Simulation summary

We ran PBEsol on Rh4Cu (I4/mmm) and found that its formation energy per atom is 0.04 eV/atom.

We ran r2SCAN on V2MnAl (P42/mmc) and found that its electronic DOS in a window of about ±0.4 eV centered on the Fermi energy is 0.748 states/eV per atom.

We ran PBEsol on ordered CaMo0.5W0.5O4 (P2/c) ((2+2) SL) and found that its cell volume per atom is 12.8 Å^3/atom.

We ran r2SCAN on La2Rh2Pd2BiSbAs2 (P21/m) ((2+2) SL) and found that its average distance between Sb and its 5 nearest neighbours is 2.657 angstrom and its average distance between Bi and its 5 nearest neighbours is 2.765 angstrom.

We ran r2SCAN on MnNi5 (Amm2) and found that its cell volume per atom is 11.0 Å^3/atom.

We ran MACE-MPA-0 (machine-learned potential) on ordered Na0.5Li0.5ScS2 (P3m1) ((1+1) SL) and found that its formation energy per atom is -1.74 eV/atom.

When YCrO4 (I41/amd) is calculated with vdW-DF-cx, the magnetization M is 0.16 μB per atom.

We ran EV93 on NaNbO3 (P4mm) and found that its median optical excitation energy is 5.687 eV.

When MgHgCd2Se4 (I-4) (1 + 1 superlattice) is calculated with HSE06, the cell volume per atom is 28.4 Å^3/atom.

When SrAg2Al (Cmcm) is calculated with WC, the electronic DOS in a window of about ±0.4 eV centered on the Fermi energy is 0.516 states/eV per atom.

We ran LDA on rock-salt ZnSe and found that its electronic DOS in a window of about ±0.4 eV centered on the Fermi energy is 0.336 states/eV per atom.

We ran HISS on Ni2AlSiGe2 (P1) and found that its calculated E_g is 0.00 eV.

When YCo2Ge (Cmcm) is calculated with HSE06, the electronic DOS in a window of about ±0.4 eV centered on the Fermi energy is 0.338 states/eV per atom, the near-E_F spin polarization is -0.32 % and the largest local magnetic moment (spin contribution) is 1.604 μ_B.

We ran r2SCAN on Cr3Co (Pm-3n) and found that its formation energy per atom is 0.29 eV/atom.

When ordered Zr0.5Ti0.5NiPd (Cmmm) ((1+1) SL) is calculated with r2SCAN, the electronic DOS in a window of about ±0.4 eV centered on the Fermi energy is 0.716 states/eV per atom.

We ran r2SCAN on HfBi2 (P4/nmm) and found that its C33 is 152.6 GPa, its C44 is 26.30 GPa, its ν (Hill average) is 0.312, its longitudinal sound velocity v_l (polycrystalline) is 3.197 km s⁻¹, its transverse wave speed c_T in a polycrystalline solid is 1.672 km s⁻¹ and its elastic Debye temperature θ_D is 185.5 K.

When Ca4CdSnPb (R-3m) ((2+2) SL) is calculated with MACE-MPA-0 (machine-learned potential), the Hill-averaged shear modulus G_H is 20.23 GPa, the VRH Young's modulus is 49.80 GPa, the C11 is 58.96 GPa, the C12 is 19.25 GPa, the C13 is 15.03 GPa and the C33 is 60.90 GPa.

We ran r²SCAN+D3(BJ) on 6R-TaS2 and found that its formation energy per atom is -1.28 eV/atom. Experiment gives TaS2 (hexagonal) a formation enthalpy of -354 kJ/mol (298 K).

We ran LAK on A15 Mo3Pt (Pm-3n) (remark: doubtful: it includes the strain energy of another functional's geometry) and found that its formation energy per atom is -0.08 eV/atom.

We ran optB88-vdW on Ag2SiSTe2 (Cmc21) (remark: doubtful: it includes the strain energy of another functional's geometry) and found that its formation energy per atom is -0.10 eV/atom.

We ran WC on ordered Fe2NiAl0.5Ga0.5 (P-4m2) ((1+1) SL) and found that its magnetization M is 1.16 μB per atom.

When chalcopyrite ZnSnAs2 is calculated with HSE06, the formation energy per atom is -0.27 eV/atom. When ZnSnAs2 (I-42d) is measured, the formation enthalpy is -0.152 eV/atom.

We ran r2SCAN on FeCo4 (I4/m) and found that its magnetization M is 1.96 μB per atom. Experimentally, Fe0.2Co0.8 (alloy) has a saturation moment per atom of 1.95 μB.

When ZrTaNbMoS8 (Cm) ((1+1) SL) is calculated with r²SCAN+D3(BJ), the electronic DOS in a window of about ±0.4 eV centered on the Fermi energy is 0.494 states/eV per atom.

When BaCuSb (P63/mmc) is calculated with r2SCAN, the a-axis length is 4.601 angstrom, the length of lattice vector c is 9.576 angstrom, the crystal density is 6.104 g/cm³, the mean nearest-neighbour distance is 2.963 angstrom and the average distance between Cu and its 3 nearest neighbours is 2.656 angstrom. When it is measured, a = 4.614, c = 9.412 Å (BeZrSi type).

We ran optB88-vdW on Zr3Sn (P63/mmc) (remark: doubtful: it includes the strain energy of another functional's geometry) and found that its formation energy per atom is -0.34 eV/atom.

When ordered Ni2Al0.5Ga0.5SiGe2 (P1) ((1+1) SL) is calculated with r2SCAN, the electronic DOS in a window of about ±0.4 eV centered on the Fermi energy is 0.230 states/eV per atom.

We ran WC on Hf4In (Immm) and found that its electronic DOS in a window of about ±0.4 eV centered on the Fermi energy is 1.056 states/eV per atom.

We ran rVV10 on Mo2FeCoIr4 (Pmmm) ((1+1) SL) (remark: doubtful: it includes the strain energy of another functional's geometry) and found that its formation energy per atom is -0.14 eV/atom.

We ran r2SCAN on ordered Ba0.5Sr0.5MgCoGa2 (P4/mmm) ((1+1) SL) and found that its formation energy per atom is -0.24 eV/atom.

We ran HSE06 on ZrPtSi2 (Cmcm) and found that its cell volume per atom is 16.3 Å^3/atom.

We ran r²SCAN+D3(BJ) on MgAgAs (P4/nmm) and found that its electronic DOS in a window of about ±0.4 eV centered on the Fermi energy is 0.054 states/eV per atom.